Computed values

Crystal	Space group	Method	Magnetization M [μ_B/atom]
ordered Ni4Ga0.5Al0.5	R-3m	r²SCAN	0.35